## O$_{12}$PbSnW$_2$Zn$_2$ (P$\bar{3}$)
evGW0@r²SCAN results
calculated smallest direct gap: 2.714 eV